Simulation summary

With r²SCAN, we obtain for VMo2GeSi5 in Cm a lattice parameter a of 11.99 Å, a b-axis lattice constant of 4.520 Å, a unit-cell parameter c of 4.538 Å, a theoretical density of 6.275 g/cm3, a nearest-neighbor distance averaged over all atoms of 2.565 Å and a lattice angle β of the conventional cell of 101.1 °.

With PBE, we obtain for rutile germanium(IV) oxide (+1.5% uniaxial strain along [110]) a lattice parameter a of 4.526 Å, a unit-cell parameter c of 2.893 Å, a theoretical density of 5.863 g/cm3, a nearest-neighbor distance averaged over all atoms of 1.899 Å, a distance from germanium to the closest atom in its first coordination shell of 1.894 Å and a distance from Ge to its farthest first-shell neighbor of 1.983 Å. Measurements on unstrained GeO2 (rutile, P42/mnm) find a = 4.403, c = 2.865 Å and a density of 6.286 g/cm³ (293 K, X-ray).

With PBE, we obtain for Ga4Ni4Ca3 in I-43m a lattice parameter a of 7.392 Å.

Calculations on Ga2CoMn3V2 in R3m with PBEsol yield a lattice parameter a of 4.029 Å, a unit-cell parameter c of 19.77 Å, a theoretical density of 8.335 g/cm3 and a nearest-neighbor distance averaged over all atoms of 2.452 Å.

With PBEsol, we obtain for NiPdFe2 in P4/mmm a lattice parameter a of 3.615 Å, a unit-cell parameter c of 3.677 Å, a theoretical density of 9.567 g/cm3, a nearest-neighbor distance averaged over all atoms of 2.556 Å, a distance from iron to the closest atom in its first coordination shell of 2.556 Å and a distance from Fe to its farthest first-shell neighbor of 2.578 Å.

Calculations on ZrN (zirconium(III) nitride) in P6_3/mmc (+3% biaxial strain in the (0001) plane) with PBEsol yield a lattice parameter a of 3.260 Å, a unit-cell parameter c of 5.375 Å, a theoretical density of 7.065 g/cm3, a nearest-neighbor distance averaged over all atoms of 2.313 Å, a distance from zirconium to the closest atom in its first coordination shell of 2.313 Å and a distance from Zr to its farthest first-shell neighbor of 2.313 Å. Measurements on unstrained ZrN (Fm-3m) find a density of 7.32 g/cm³ (theoretical density).

Calculations on ZrHf in Cmmm with PBE yield a lattice parameter a of 3.204 Å, a b-axis lattice constant of 5.306 Å, a unit-cell parameter c of 5.322 Å, a theoretical density of 9.900 g/cm3, a nearest-neighbor distance averaged over all atoms of 3.099 Å and a distance from hafnium to the closest atom in its first coordination shell of 3.099 Å.

With rev-vdW-DF2, we obtain for PtSeTe in P3m1 a lattice parameter a of 3.941 Å, a unit-cell parameter c of 5.046 Å, a theoretical density of 9.826 g/cm3 and a nearest-neighbor distance averaged over all atoms of 2.625 Å.